Simulation summary

[r2SCAN+SOC] intermetallic TiIrRhCd (F-43m, #216): volume per atom = 15.4 Å³/atom